First-principles data

Crystal, Case, Theory, Remark, Result
amorphous gallium-zinc oxide (1:5 Ga:Zn), "O atom (bonded to 4 Zn; 3.89 Å from the defect) at interstitial H (charge -1; as H on metal; nearest metals Zn at 1.6 Å, Zn at 1.7 Å, Zn at 3.1 Å, Zn at 3.5 Å and Ga at 3.5 Å)", r²SCAN, such values missed their lab check; a learned potential made the glass; usually not the lowest form at this charge; includes a lasting rearrangement of the glass, oxygen-17 quadrupolar coupling C_Q -1.69 MHz; η (EFG) 0.21
"aqueous oxidation of the Si-Ge bond of Si(OH)2-Ge on an edge of a ten-atom cage cut from silicon and capped with H, as on a (100) face, with Si elsewhere (a cluster model of SiGe) by HO2⁻", "3 further explicit waters, etchant at 1 mol/L, multistep oxidation", ωB97M-V/SMD//B3LYP-D4, this method missed its lab check, "G_rel of the reactant complex (RC) at 25 °C, with the infinitely separated reactants set to zero -21.8 kJ/mol; ΔG‡(TS1) vs. separated reactants (Si–O formation, 25 °C) 18.6 kJ/mol; relative Gibbs energy of the intermediate adduct (25 °C, separated reactants taken as zero) -15.6 kJ/mol; ΔG(isolated reactants → TS2) at 25 °C (Ge-O formation, Si-Ge and O-O cleavage and H transfer in TS2) 3.4 kJ/mol; Gibbs free energy change from the separated reactants to the product complex at 25 °C -458.8 kJ/mol"
protolytic elimination of CH₄ from InH₂(CH₃) + H₂ to form InH₃ in the gas phase, -, r2SCAN-D4//ωB97X-D3(BJ), the same calculation in ωB97M-V missed its lab check on activation energies, H(TS) − H(separated reactants) at 298 K on the singlet (S = 0) surface 123.5 kJ/mol
m-HfO₂, "nearest-neighbor Sr_Hf–Hᵢ pair, in its lowest form at each charge", HSE06, the pair may not be bound; not checked against measurements, "shift of the defect formation energy on -1.5% hydrostatic volume change, q = -3, Fermi level pinned at the valence band maximum 352 meV; shift of the defect formation energy on +1.5% hydrostatic volume change, q = -3, Fermi level pinned at the valence band maximum -304 meV; formation enthalpy change of the defect in charge state -3 with +2% equibiaxial strain in the (001) plane, Fermi energy at the valence-band edge -626 meV; strain-induced shift in formation energy for charge state q = -3 with EF at the valence band maximum, uniaxial stress along [100], ε = -1% 183 meV; strain-induced shift in formation energy for charge state q = -3 with EF at the valence band maximum, uniaxial stress along [100], ε = +1% -189 meV"